Calculated properties

When B substitutionals on Si sites at the (101) TB in C54 TiSi2 (1.24 nm⁻² solute, setting a < b < c) is calculated with r²SCAN (remark: not checked against measurements), the segregation energy relative to the equivalent site in bulk TiSi2 (negative if bound), most stable site is -0.76 eV.